Within HSE06, AgZn2InO4 [I-42m, no. 121] is found to have a formation enthalpy of -1.19 eV per atom.
Within r2SCAN, Ga4N3P [P3m1] is found to have a formation enthalpy of -0.40 eV per atom.
Within AM05, SnTaGe2 [P3m1, no. 156] (remark: doubtful: it includes the strain energy of another functional's geometry) is found to have a formation enthalpy of 0.32 eV per atom.
Within r2SCAN, Ni3Sn-type MoRh3 is found to have a formation enthalpy of -0.26 eV per atom.
ordered MgTe0.5S0.25Se0.25 [Pmm2, no. 25] was studied in r2SCAN, where its formation enthalpy equals -1.28 eV per atom.
B2PAs [I-42d] was studied in PBEsol, where its formation enthalpy equals -0.23 eV per atom.
Within optB88-vdW, Pb3Sn3S2Se4 [P-3m1, no. 164] (remark: doubtful: it includes the strain energy of another functional's geometry) is found to have a formation enthalpy of -0.59 eV per atom.
Within PET-OMat-S (machine-learned potential), InGa2BP3Sb [Amm2, no. 38] is found to have a formation enthalpy of -0.14 eV per atom.
Within LDA, ordered Mg0.5Hg0.5S [R-3m, no. 166] is found to have a formation enthalpy of -0.84 eV per atom.
Within r2SCAN+rVV10, HfZr2NbN4 [Pmm2, no. 25] (remark: doubtful: it includes the strain energy of another functional's geometry) is found to have a formation enthalpy of -1.83 eV per atom.
Ti3RuPt2Fe3Al3 [Imm2] was studied in r2SCAN (remark: doubtful), where its formation enthalpy equals -0.71 eV per atom.
Ca2IrB [R3m, no. 160] was studied in rSCAN, where its formation enthalpy equals -0.43 eV per atom.
La3Y2LuSb3P3 [Cm, no. 8] was studied in r2SCAN+rVV10, where its formation enthalpy equals -1.59 eV per atom.
Within r2SCAN, ordered Sr1.75Ca0.25P [R3m, no. 160] is found to have a formation enthalpy of -1.02 eV per atom.
Within PBEsol, MgZrTiO5 [Cmc21] is found to have a formation enthalpy of -3.17 eV per atom.
HfVN2 [P-6] was studied in vdW-DF2, where its formation enthalpy equals -1.12 eV per atom.